{"compound": "RbAlF4", "space_group": "Cmcm, No. 63", "method": "r²SCAN", "crystallographic density Dx [g/cm³]": 3.52, "energy of cohesion [eV/atom]": 4.94}
{"compound": "NaVCl3", "space_group": "Cmcm, No. 63", "method": "r2SCAN+U", "crystallographic density Dx [g/cm³]": 2.39, "energy above the convex hull of competing phases [meV per atom]": 116}
{"compound": "Sr2Si", "space_group": "P4/nmm", "method": "GGA-PBE", "magnetic moment [μB/atom]": 0.00}
{"compound": "K2SnS2", "space_group": "P21/m, No. 11", "method": "HSE", "calculated Eg [eV]": 0.61}
{"compound": "Ti2Te2S", "space_group": "R-3m", "method": "r2SCAN+rVV10", "crystallographic density Dx [g/cm³]": 5.76, "energy above the convex hull of competing phases [meV per atom]": 36, "energy of cohesion [eV/atom]": 4.72, "total DOS at the Fermi energy [per eV per atom]": 0.28}
{"compound": "Mn3Co3Zn", "space_group": "R-3", "method": "r²SCAN", "maximum magnetic moment on an individual atom [μ_B]": 3.18, "saturation magnetization [T]": 1.86, "magnitude of the spin polarization at the Fermi level [%]": 10, "energy of the lowest non-ferromagnetic order relative to the ferromagnetic state [meV per magnetic atom]": 137}
{"compound": "SmMnO3", "space_group": "P63cm", "method": "r2SCAN+U", "remark": "4f moments left out; the magnetic order is undecided", "magnetic moment [μB/atom]": 0.27}
{"compound": "V2SiO6", "space_group": "Fdd2, No. 43", "method": "r2SCAN+U", "maximum magnetic moment on an individual atom [μ_B]": 0.74, "saturation magnetization [T]": 0.00, "energy of the lowest non-ferromagnetic order relative to the ferromagnetic state [meV per magnetic atom]": -26}
{"compound": "Li2AgBi", "space_group": "F-43m", "method": "r2SCAN+rVV10", "crystallographic density Dx [g/cm³]": 7.11, "energy above the convex hull of competing phases [meV per atom]": 44, "energy of cohesion [eV/atom]": 2.61, "total DOS at the Fermi energy [per eV per atom]": 0.01}
{"compound": "Al2SbAs", "space_group": "P-4m2, No. 115", "method": "HSEsol", "V/N [Å^3/atom]": 25.5}
{"compound": "BOF", "space_group": "P3m1, No. 156", "method": "HSE", "calculated Eg^dir [eV]": 11.02}
{"compound": "CoMoCl5", "space_group": "P-1, No. 2", "method": "r2SCAN+rVV10", "V/N [Å^3/atom]": 23.1}
{"compound": "Ti5GeAs2", "space_group": "Cmcm", "method": "r²SCAN", "crystallographic density Dx [g/cm³]": 6.04, "energy of cohesion [eV/atom]": 5.03, "total DOS at the Fermi energy [per eV per atom]": 0.636}
{"compound": "Cs3NaAu4", "space_group": "Pmmn, No. 59", "method": "r²SCAN", "crystallographic density Dx [g/cm³]": 6.32, "energy above the convex hull of competing phases [meV per atom]": 103, "energy of cohesion [eV/atom]": 2.36}
{"compound": "RbCoO2", "space_group": "Cmce, No. 64", "experimental value": "RbCoO2 (orthorhombic, Pbca): density = 4.46 g/cm³ (powder, directly measured, not X-ray density)", "method": "r2SCAN+rVV10", "crystallographic density Dx [g/cm³]": 4.39, "energy above the convex hull of competing phases [meV per atom]": 13, "energy of cohesion [eV/atom]": 4.35}
{"compound": "spinel ZnGa2O4", "method": "DD-r2SCANH with spin-orbit coupling", "DD-r²SCANH direct–fundamental gap difference Eg,dir − Eg [eV]": 0.19}
{"compound": "VMo4GeB2", "space_group": "I4/mcm, No. 140", "system": "spin-restricted", "method": "r²SCAN", "heat of formation [eV/atom]": -0.46}
{"compound": "Rb2BaCdBi2", "space_group": "Pmc21, No. 26", "method": "r2SCAN+rVV10", "heat of formation [eV/atom]": -0.69}
{"compound": "Sc5Ga3", "space_group": "C2/m, No. 12", "method": "r²SCAN", "magnetic moment [μB/atom]": 0.04}
{"compound": "Cs2Sr(O2)2", "space_group": "I-42d, No. 122", "method": "HSE", "calculated Eg [eV]": 4.26}
{"compound": "ArCr2CBr2", "space_group": "P-3m1", "method": "r2SCAN+rVV10", "heat of formation [eV/atom]": -0.43}
{"compound": "BaLaMgRuO6", "space_group": "F-43m, No. 216", "method": "r²SCAN", "crystallographic density Dx [g/cm³]": 6.57, "energy above the convex hull of competing phases [meV per atom]": 33, "energy of cohesion [eV/atom]": 5.74}
{"compound": "CsIn3Te5", "space_group": "Cm", "method": "r2SCAN+rVV10", "V/N [Å^3/atom]": 39.0}
{"compound": "Rb3CuO3", "space_group": "P63/m, No. 176", "method": "r²SCAN", "remark": "the magnetic order is undecided", "magnetic moment [μB/atom]": 0.29}